First-principles data

According to RPBE//rev-vdW-DF2, the reaction Ru(PF3)5* → Ru(PF3)4* + PF3* on Ru(0001) precovered with 5.7 NH per nm² (1.59 nm² cell) (remark: only an estimate, as no saddle converged; the clean surface's value is doubtful) has a TS energy shift, covered minus clean surface, gas-referenced of -0.32 eV.
According to RPBE//rev-vdW-DF2, the surface reaction CH3CH(CH3)OH(ads) → CH3C(CH3)OH(ads) + H(ads) on Ir(111) precovered with 1.9 ethylcyclopentadienyl groups per nm² (surface cell area 1.61 nm²) (remark: it binds differently on the clean surface; the clean surface's cell may differ in width) has a TS energy shift, covered minus clean surface, gas-referenced of 0.10 eV.
According to rev-vdW-DF2, H2O* → OH* + H* on Mo(321) already carrying 9.0 × 10¹⁴ CO/cm² (surface cell area 1.11 nm²) (remark: this method missed its lab check on clean surfaces' barriers; the layer has a lower arrangement that the search missed; the layer rearranges into a higher form than its reference, and a lower one may exist; the search may have missed a lower arrangement of the layer) has a TS energy shift, covered minus clean surface, gas-referenced of 0.36 eV.
According to r2SCAN+rVV10//rev-vdW-DF2, the reaction TaBr5* → TaBr4* + Br* on Si-terminated TaSi2(10-12) precovered with 7.9 Cl per nm² (1.53 nm² cell) (remark: the same calculation in rev-vdW-DF2 missed its lab check on clean surfaces' barriers; the surface itself rearranges; counts from the reactant's rearranged layer; the top may be too high, as its layer is in a higher form than the reactant's; may include a further rebuilding of the surface; the clean surface was searched harder than the layer; it binds differently on the clean surface) has a TS energy shift, covered minus clean surface, gas-referenced of 2.76 eV.
At the optB88-vdW//rev-vdW-DF2 level, the decomposition of CoH(PF3)4* to Co(PF3)4* + H* over Co/Si-terminated CoSi(100) in the presence of preadsorbed atomic iodine (3.8 atoms/nm²) (surface cell area 1.56 nm²) (remark: the same calculation in rev-vdW-DF2 missed its lab check on clean surfaces' barriers; the search may have missed a lower arrangement of the layer; the clean surface's value is doubtful) shows a TS energy shift, covered minus clean surface, gas-referenced of 0.45 eV.
At the rev-vdW-DF2 level, the Al(CH3)2Cl* → Al(CH3)2* + Cl* step on Al-terminated RuAl(100) at a CH3 precoverage of 6.5 nm⁻² (surface cell area 1.07 nm²) (remark: this method missed its lab check on clean surfaces' barriers; the saddle has no imaginary mode on a rigid slab; the layer rearranges into a higher form than its reference, and a lower one may exist; it binds differently on the clean surface) shows a TS energy shift, covered minus clean surface, gas-referenced of 1.81 eV.
At the optB88-vdW//rev-vdW-DF2 level, the reaction Ti(CH3)2Cp2* → Ti(CH3)2(Cp)* + (Cp)* on Si-terminated C54-TiSi2(111) precovered with 5.5 I per nm² (surface cell area 1.82 nm²) (remark: the same calculation in rev-vdW-DF2 missed its lab check on clean surfaces' barriers; DFT didn't follow the whole path; it binds differently on the clean surface) shows a TS energy shift, covered minus clean surface, gas-referenced of 0.32 eV.
At the RPBE//rev-vdW-DF2 level, the dissociation of adsorbed H2O into OH* and H* on Rh(211) bearing 1.7 hexafluoroacetylacetonate per nm² (1.78 nm² cell, hfac: hexafluoroacetylacetonate) (remark: the layer has a lower arrangement that the search missed; counts from the reactant's rearranged layer; the search may have missed a lower arrangement of the layer; the clean surface's cell may differ in width) shows a TS energy shift, covered minus clean surface, gas-referenced of -0.04 eV.
At the RPBE//rev-vdW-DF2 level, SiHCl3(ads) → SiCl3(ads) + H(ads) on Si-terminated tetragonal WSi2(112), CH3-precovered at 4.8 nm⁻² (surface cell area 1.24 nm²) (remark: the layer rearranges into a higher form than its reference, and a lower one may exist; it binds differently on the clean surface) shows a TS energy shift, covered minus clean surface, gas-referenced of 1.72 eV.
At the optB88-vdW//rev-vdW-DF2 level, the decomposition of surface-bound SiH2Cl2 to surface-bound SiH2Cl and Cl on Si-terminated CoSi2(111) bearing an Cl precoverage of 9.0 per nm² (surface cell area 1.12 nm²) (remark: the same calculation in rev-vdW-DF2 missed its lab check on clean surfaces' barriers; the barrier may be too high, as the path starts above the reactants' lowest state; may include a further rebuilding of the surface; the clean surface was searched harder than the layer; it binds differently on the clean surface) shows a TS energy shift, covered minus clean surface, gas-referenced of 2.81 eV.
According to r2SCAN+rVV10//rev-vdW-DF2, the reaction SiH3N(CH3)2* → N(CH3)2* + SiH3* on Si-terminated MnP-type RhSi(011) (axes b < a < c) precovered with 10.1 F per nm² (surface cell area 1.58 nm²) (remark: the same calculation in rev-vdW-DF2 missed its lab check on clean surfaces' barriers; the layer has a lower arrangement that the search missed; the barrier may be far too high, as the path may not begin at the reactant's lowest pose; the surface itself rearranges; counts from the reactant's rearranged layer; the top may be too high, as its layer is in a higher form than the reactant's; may include a further rebuilding of the surface; only an estimate, as no saddle converged; it binds differently on the clean surface; further bonds break past the saddle) has a TS energy shift, covered minus clean surface, gas-referenced of 0.41 eV.